Simulation summary

melt-quenched amorphous Zr31Cu27Mo26N16 | DFT (r2SCAN) (remark: a learned potential made the glass) | Kubo-Greenwood resistivity at 300 K 185 μΩ cm
a-Zr69Ca19B7P5 | DFT (r2SCAN) (remark: a learned potential made the glass; the alloy has partly unmixed) | Kubo-Greenwood resistivity at 300 K 210 μΩ cm
a-Ni50W24Ta14B12 | DFT (r2SCAN) (remark: a learned potential made the glass) | Kubo-Greenwood resistivity at 300 K 157 μΩ cm
a-Zr54Ni46 | DFT (r2SCAN) (remark: a learned potential made the glass) | Kubo-Greenwood resistivity at 300 K 173 μΩ cm
a-Ni63Si20B17 | DFT (r2SCAN) (remark: a learned potential made the glass) | Kubo-Greenwood resistivity at 300 K 167 μΩ cm
melt-quenched amorphous W60Si20N20 | DFT (r2SCAN) (remark: a learned potential made the glass) | Kubo-Greenwood resistivity at 300 K 231 μΩ cm
a-Zr80Ti20 | DFT (r2SCAN) (remark: a learned potential made the glass) | Kubo-Greenwood resistivity at 300 K 149 μΩ cm
a-W74Ni26 | DFT (r2SCAN) (remark: a learned potential made the glass) | Kubo-Greenwood resistivity at 300 K 139 μΩ cm